Calculated properties

1. orthorhombic CsGdCdTe₃ (Cmcm, #63), at 300 K: r2SCAN+rVV10 lattice contribution to the thermal conductivity parallel to a 1.5 W m⁻¹ K⁻¹, lattice thermal conductivity along [010] 0.45 W m⁻¹ K⁻¹, lattice part of the thermal conductivity along c 1.0 W m⁻¹ K⁻¹
2. monoclinic Co₄MnS₈ (C2/m, #12), at 300 K: DFT-r2SCAN (remark: metallic, and in good metals electrons carry most of the heat; the lattice part leaves out scattering by electrons, so may be too high) lattice contribution to the thermal conductivity parallel to a 2.6 W m⁻¹ K⁻¹, lattice thermal conductivity along [010] 14 W m⁻¹ K⁻¹, lattice part of the thermal conductivity along c 9.7 W m⁻¹ K⁻¹